Simulation summary

At the BEEF-vdW level, TaSnSe2 (space group P6_3/mmc) shows a volume of 24 Å³/atom.
At the HSE06+D3(BJ) level, C12H12N2Te2 (space group P-1) (at 8 GPa) shows an electron effective mass of 0.64 m_e.
At the rVV10 level, borazine (BNH2) (at 2 GPa) shows a lowest optical phonon at the zone centre (negative if imaginary) of 64.86 cm⁻¹.
According to PBEsol, MgZnO2 (space group I-42d) (-0.75% biaxial strain in the (001) plane) has a lowest optical phonon at the zone centre (negative if imaginary) of 146.9 cm⁻¹, a mean electronic relative permittivity of 3.761 and a long-wavelength refractive index (mean over directions) of 1.939.
At the revPBE0 level, lead(II) carbonate (space group Pmmn) (at 2 GPa) shows a calculated smallest direct gap of 6.066 eV. Measurements on PbCO3 (Pnma) at ambient pressure find a band gap of 4.4 eV.
According to EAM (force field), W3Mo2 (space group Fmmm) (+0.75% uniaxial strain along [001]) has an energy relative to the unstrained cell of 1.035 meV/atom and a uniaxial stress, positive in tension of 2.794 GPa.
According to r2SCAN, MgZrTe2 (space group P6_3/mmc) has a volume of 25 Å³/atom.
At the rVV10 level, Sr2Pd4As3Pb (space group P-4m2) (-2.25% biaxial strain in the (110) plane) shows a volume of 22 Å³/atom.
According to HSE06, CuInC4N4 (space group P-43m) (remark: doubtful) has a hole mass (harmonic mean over directions) of 7.700 m_e.
At the MACE-MPA-0 (machine-learned potential) level, CaGeTe2O8 (space group R-3m) shows a volume of 15 Å³/atom.
At the r2SCAN level, C8H6N2S6 (space group P2_1/c) (at 0.5 GPa) shows a hole mass (harmonic mean over directions) of 1.023 m_e.
According to LDA, zinc monoselenide (space group P4_2/mnm) (+0.75% biaxial strain in the (100) plane) has an electron effective mass of 0.10 m_e. When unstrained ZnSe (zincblende, F-43m) is measured, the electron mass is 0.14 m_e.